DFT results

Calculations on an F atom (in a molecule with no bond to the surface; bonded to C; one of 6 alike) of intact adsorbed hexafluoroacetylacetone (enol) on (0001)-oriented α-Al<sub>2</sub>O<sub>3</sub> with its surface hydroxylated to 15.3 bridging OH per nm² (areal coverage of 0.73 per square nanometer) with r²SCAN+rVV10 (remark: at best metastable, as a reacted form is lower) yield a F-C bond distance of 1.35 Å and a height z (z = 0 at the top heavy atom of the adsorbate-free surface) of 4.6 Å.

With r²SCAN+rVV10, we obtain for an F atom (in a molecule with no bond to the surface; bonded to C; one of 3 alike) of intact adsorbed CF3COOH on am-SiO<sub>2</sub> with a surface concentration of 4.1 Si-CH<sub>3</sub> moieties per nm² (areal coverage of 0.69 per square nanometer) (remark: one small patch, and a learned potential made the glass) a F-C bond distance of 1.33 Å and a height z (z = 0 at the top heavy atom of the adsorbate-free surface) of -0.9 Å.